formula & space group & functional & average interband ε₂ between 800 and 2500 nm \\
\hline
NbRuRhSn & I-4m2 & DFT (r2SCAN) & 29 \\
Y2Pt5B & Cm & DFT (r2SCAN) & 41 \\
Ti9O2N4 & P-3c1 & DFT (r2SCAN) & 33 \\
La2RhIrP2O2 & P-4m2 & DFT (r2SCAN) & 5.4 \\